Simulation summary

When Cu2InGaO4 (P-3m1) (at 3 GPa) is calculated with DFT-PBEsol, the volume is 12.0 Å³ per atom.
We ran MACE-MPA-0 (machine-learned potential) on monoclinic SnSiO4 (No. 3) (+2.4% equibiaxial strain in (010)) and found that its volume is 15.2 Å³ per atom.
We ran PET-MAD-S 1.6 (machine-learned potential) on trigonal NiCoRuGe6 (No. 156) (strained +3.6% in shear between [1-100] and [0001]) and found that its energy relative to the unstrained cell is 2.177 meV/atom and its shear stress is 1.296 GPa.
When rhombohedral MgSrO2 (No. 166) is calculated with DFT (LDA), the static dielectric constant is 15.5.
When a sheet of ZrSSe (biaxial in-plane strain ε = +3%) is calculated with PET-OMat-S (machine-learned potential), the energy relative to the unstrained cell is 17.03 meV/atom and the mean in-plane stress, positive in tension is 2.133 N/m.
When a sheet of MoS2 (cell parameters taken from MoSe2) is calculated with DFT-PBEsol, the electron affinity is 4.78 eV.
We ran DFT (LDA) on cubic Sn5Ge3 (No. 215) (+2.4% equibiaxial strain in (001)) and found that its volume is 29.8 Å³ per atom.
We ran SevenNet-0 (machine-learned potential) on tetragonal Ni3CoFe4 (No. 139) and found that its bulk modulus is 145 GPa.